First-principles data

We ran rev-vdW-DF2//r2SCAN+rVV10 on the reaction Pt(MeCp)Me3 → Pt(MeCp)Me2* + Me* (dissociative adsorption) on bare Ru(0001) (1.01 nm² cell) (remark: not checked against measurements; the path was followed in a higher electronic state) and found that its reaction energy relative to the separated reactants is -0.82 eV.